(11-20) LiNaTe2Zn surface [P3m1], 8.8 Å slab
functional: r²SCAN
VBM depth below vacuum: 5.2 eV

Ba2RhIr3Sn4 [P-4m2], neutral Sn vacancy (site 3 of 3), 30-atom cell
functional: r²SCAN
electronic DOS in a window of about ±0.4 eV centered on the Fermi energy: 0.527 states/eV per atom